Simulation summary

amorphous InGaZnO₄, Ga atom (neighbours O at 1.83, 1.83, 1.87 and 1.88 Å; nearest metal Ga at 2.96 Å; 2.4 Å from the defect) at interstitial H (charge +1; as a hydroxyl; nearest metals Ga at 2.4 Å, Zn at 2.5 Å, Zn at 2.7 Å, Zn at 2.8 Å and Ga at 3.0 Å) | r2SCAN (remark: such values missed their lab check; a learned potential made the glass) | quadrupole interaction constant C_Q of the ⁷¹Ga nucleus 14.6 MHz | asymmetry parameter η of the electric field gradient tensor 0.61